Simulation summary

N in P63/mmc, no. 194, at 1.5 GPa / rev-vdW-DF2 / CBM effective mass 1.45 m_0
La2SiO5 in C2/c, +3% biaxial strain in the (001) plane / HSE06 / calculated energy gap 5.54 eV [measured: La2SiO5 (P21/c): optical gap 4.94 eV (undoped, indirect-allowed Tauc plot, diffuse reflectance)]
FeAu7 in Fm-3m, no. 225 / BEEF-vdW / density of electronic states g(E) within roughly 0.2 eV on either side of the Fermi level 0.908 states/eV per atom / spin polarization near E_F -66.00 % / largest single-site spin moment (m_max) 3.002 μB
WZnAl2 in Pmm2 / HSE06 / calculated energy gap 0.00 eV
TaCo in Pm-3m, no. 221 / EAM (force field) (remark: not the ground state) / c11 152.3 GPa / c12 166.6 GPa / c44 91.53 GPa
BaRuPtO6 in P312, no. 149 / SevenNet-l3i5 (machine-learned potential) / V/N 15.5 Å^3/atom
NbPt in Pmma / LAK / density of electronic states g(E) within roughly 0.2 eV on either side of the Fermi level 0.808 states/eV per atom / mean Fermi velocity ⟨v_F⟩ 4.293 10⁵ m/s
Ag2SiTe3 in Cm, no. 8 / r2SCAN / V/N 30.9 Å^3/atom